## moly disilicide (MoSi2) in I4/mmm, interstitial sulfur diffusion, along the fastest axis, which lies in the (001) plane, S2 pressure of 1 bar, dilute-solution approximation, ignoring compound phases
RPBE + harmonic transition-state theory on rescaled r2SCAN geometries and vibrations results
remark: not checked against measurements
log₁₀ of the permeability Φ (atoms m⁻¹ s⁻¹) at 100 °C: -73.8
log₁₀ of the permeability Φ (atoms m⁻¹ s⁻¹) at 400 °C: -33.2
log₁₀ of the permeability Φ (atoms m⁻¹ s⁻¹) at 800 °C: -14.4